Simulation summary

Within r2SCAN-D4//ωB97X-D3(BJ), the gas-phase dissociative electron attachment e⁻ + SnH3(NHMe) → SnH2(NHMe)⁻ + H (remark: not checked against measurements) is found to have a thermochemical threshold energy at 0 K of 1.13 eV.
Within PBEsol on r2SCAN+rVV10 geometries, NaCl-type MgO with 1 Be substituted for Mg per 16 formula units ((111) film clamped to the lattice of NbN, space group Cm, pseudocubic axes a ≤ b ≤ c) (remark: this method missed its lab check) is found to have an optical permittivity along a of 3.28, an optical permittivity along b of 3.29 and an optical permittivity along c of 3.29.
a tetragonal PbTiO$_{3}$(001) film (space group P4mm) between two short-circuited RuO$_{2}$-terminated SrRuO$_{3}$(001) electrodes (21 cation planes thick, ending in PbO, cubic perovskite SrRuO3 strained to fit the film, abrupt single-domain model, planes counted from the interface that the polarization points away from) was studied in r2SCAN+rVV10 (remark: not checked against measurements), where its out-of-plane polar cation-anion offset in cation plane 7 equals 0.36 Å, its out-of-plane polar cation-anion offset in cation plane 8 equals 0.28 Å, its out-of-plane polar cation-anion offset in cation plane 9 equals 0.35 Å, its out-of-plane polar cation-anion offset in cation plane 10 equals 0.27 Å, its out-of-plane polar cation-anion offset in cation plane 11 equals 0.36 Å and its out-of-plane polar cation-anion offset in cation plane 12 equals 0.28 Å.
adsorbed O$_{2}$ on a hydroxylated wurtzite ZnO(10$\bar{1}$0) slab with 3.0 terminal OH, 3.0 bridging OH and 3.0 H$_{2}$O per square nanometre (molecular adsorption, coverage 0.75 nm⁻²) was studied in r2SCAN+rVV10, where its deformation energy of the surface equals 0.00 eV, its deformation energy of the adsorbate equals 0.00 eV, its interaction energy of the deformed adsorbate and surface equals -0.19 eV, its nonlocal dispersion term of the adsorption energy equals -0.11 eV, its zero-point energy change on adsorption equals 0.02 eV and its highest harmonic wavenumber of the adsorbate equals 1618 cm-1.
HfCl4 adsorbed on a full inhibitor layer of acetylacetone (enol) (bound by Hacac → C5H7O2* + ½ H2; 3.3 per nm²), less one molecule per cell, on clean Mo(110) (lateral cell area: 1.54 nm²) was studied in transition-state theory on r2SCAN+rVV10 (remark: not checked against measurements; with estimated vibrations), where its Arrhenius activation energy of molecular desorption (250 °C) equals 1.43 eV, its log10 of the prefactor of molecular desorption in s⁻¹ (250 °C) equals 17.1, its log10 of the rate constant of molecular desorption in s⁻¹ (150 °C) equals 0.0, its log10 of the rate constant of molecular desorption in s⁻¹ (250 °C) equals 3.3 and its log10 of the rate constant of molecular desorption in s⁻¹ (350 °C) equals 5.5.
Within RPBE//rev-vdW-DF2, the step in which adsorbed AlCl₂ and adsorbed CoCl₂ react to give adsorbed AlCl₃ and adsorbed CoCl on Al/Co-terminated CoAl(110) (remark: the program warned about an electronic state; only an estimate, as no saddle converged; the top lies below the separated reactants or products) is found to have an activation barrier from the separately adsorbed reactants of -0.02 eV.
Within PBEsol, Re at the Mo(110)/TiN(111) coincidence interface with N-terminated TiN (one solute atom per 0.98 nm², with TiN strained 0.2% and -2.7% to fit a 14:13 surface-cell match at 0.8° rotation) (remark: not checked against measurements; an idealized interface, with no sites tried inside the TiN) is found to have a segregation energy from a substitutional site in bulk Mo (negative if bound) (most stable site) of -0.23 eV.
the Zn–Re pair (neutral atoms, isolated) (lowest-lying state found, central collision (b = 0), energy in the centre-of-mass frame) was studied in scalar-relativistic ωB97M-V (remark: not checked against measurements; lacks spin-orbit coupling, which matters here), where its distance of closest approach (at 1 eV) equals 2.259 Å, its distance of closest approach (at 3 eV) equals 1.994 Å, its distance of closest approach (at 10 eV) equals 1.668 Å, its distance of closest approach (at 30 eV) equals 1.392 Å and its distance of closest approach (at 100 eV) equals 1.108 Å.
Within HSE06, a substitutional carbon impurity at the nitrogen site paired with an oxygen interstitial defect (C$_{N}$–O$_{i}$) in beta-Si$_{3}$N$_{4}$ (charge 0, spin 1/2, on the N site with 3 Si at a mean 1.74 Å, about Cs symmetry, nucleus: C with 1 O at 1.37 Å and 3 Si at 1.85 to 1.89 Å, part of the defect, 1.37 Å from the atom with the most spin) is found to have an isotropic ¹³C hyperfine coupling a of -20.8 MHz, an axial ¹³C hyperfine coupling b (A∥ = a + 2b) of 13.2 MHz, a net spin on the atom (in its Voronoi cell) of 0.128 electrons, a net s spin on the atom (in its PAW sphere) of -0.001 electrons and a net p spin on the atom (in its PAW sphere) of 0.055 electrons.
an N vacancy near the interface of SiO2 on Si3N4 (6.2 Å into the amorphous Si3N4 from interface 2, at a site bonded to 3 Si) was studied in HSE06 (remark: one site in one model; this method missed its lab check), where its isotropic Si-29 hyperfine coupling of the atom with the most spin (charge state -2) equals -561.6 MHz.
Within transition-state theory with Eckart tunneling on PBE0-D3(BJ)//ωB97X-D3(BJ), TaBr$_{5}$ + HCl → TaBr$_{4}$Cl + HBr (gas-phase protonolysis) (remark: the same calculation in ωB97M-V missed its lab check on rates) is found to have a log10 of the rate constant in cm³ molecule⁻¹ s⁻¹ (100 °C, high-pressure limit) of -14.5, a log10 of the rate constant in cm³ molecule⁻¹ s⁻¹ (200 °C, high-pressure limit) of -14.2, a log10 of the rate constant in cm³ molecule⁻¹ s⁻¹ (300 °C, high-pressure limit) of -14.0 and a log10 of the rate constant in cm³ molecule⁻¹ s⁻¹ (400 °C, high-pressure limit) of -13.8.
the gas-phase dissociative electron attachment e⁻ + SrS → Sr + S⁻ was studied in CCSD(T)//ωB97X-D3(BJ) (remark: not checked against measurements), where its thermochemical threshold energy at 0 K equals 1.29 eV.
the gas-phase dissociation ZnEt2(NHMe2) → ZnEt2 + HNMe2 was studied in ωB97M-V//ωB97X-D3(BJ) (remark: not checked against measurements), where its bond dissociation energy at 0 K equals 0.45 eV.
polar orthorhombic (Pca21) Hf0.5Zr0.5O2 with La on 6.25% of the cation sites, Sc on 6.25% of the cation sites and compensating vacancies on 3.12% of the O sites (stress-free, one quasi-random Hf14Zr14La2Sc2O62 cell) was studied in r2SCAN+rVV10 (remark: the polar phase is strongly distorted), where its effective coordination number of La equals 7.5, its mean bond length of La equals 2.435 Å, its effective coordination number of Hf equals 6.6, its mean bond length of Hf equals 2.130 Å, its effective coordination number of Zr equals 6.5 and its mean bond length of Zr equals 2.139 Å.
the TaO + OH dissociation channel of the isolated TaO(OH) molecule was studied in PBE0-D3(BJ)//ωB97X-D3(BJ) (remark: not checked against measurements), where its bond dissociation energy at 0 K equals 5.05 eV.
Mg-for-Zn substitution at the (21$\bar{3}$0) 180° domain wall of wurtzite-structure ZnO (IDB* with kinks 2.5 u.c. apart, migration step = shift of the existing kinks, q = 0, A$_{wall}$ = 89 Å² per defect) was studied in HSE06 on r2SCAN+rVV10 geometries (remark: not checked against measurements), where its barrier for the wall to step through the defect (easier direction) equals 0.494 eV, its barrier for the wall to step through the defect (harder direction) equals 0.495 eV, its highest overall climb for the wall to pass the defect (easier direction) equals 0.500 eV, its highest overall climb for the wall to pass the defect (harder direction) equals 0.502 eV and its barrier for the same area of wall without the defect equals 0.486 eV.